Al$_2$Cu (I4/mcm, No. 140), Mg randomly substituted for Al, 6.2 defects per 100 lattice sites, i.e. 9% of the Al sublattice by r2SCAN on PBEsol geometries => rough share of the projected density of states at the Fermi level (on Cu) 55 %, rough share of the projected density of states at the Fermi level (on Al) 42 %, rough share of the projected density of states at the Fermi level (on Mg) 3 %
the gas-phase dissociation ScCl2(NMe2) → ScCl(NMe2) + Cl by r2SCAN-D4//ωB97X-D3(BJ) (remark: not checked against measurements) => bond dissociation energy at 0 K 5.42 eV